DFT results

We ran Boltzmann equation in the hybrid HSE06 on ScGa$_{2}$RhO$_{6}$ [P$\bar{1}$] and found that its share of the lattice thermal conductivity that is tunnelling between modes at 300 K by the Boltzmann equation in HSE06 is 1.35 %, its ratio of the best direction's lattice thermal conductivity to the worst's at 300 K by the Boltzmann equation in HSE06 is 1.58, its lattice thermal conductivity in its worst direction at 300 K by the Boltzmann equation in HSE06 is 20.60 W/(m K), its mean width of the phonons, as a share of their frequency, at 300 K by the Boltzmann equation in HSE06 is 0.71 % and its mean lattice thermal conductivity in HSE06 at 300 K is 25.9 W/(m K).
We ran Boltzmann equation in the hybrid HSE06 on Bi2CuFeO6 [R3] and found that its share of the lattice thermal conductivity that is tunnelling between modes at 300 K by the Boltzmann equation in HSE06 is 15.78 % and its mean width of the phonons, as a share of their frequency, at 300 K by the Boltzmann equation in HSE06 is 4.50 %.